In3SeF7, free-standing 2D crystal by HISS (remark: doubtful) → IP 8.7 eV
CoI3 (R-3), free-standing 2D crystal, thickness 1 layer by DFT-r2SCAN → IP 5.7 eV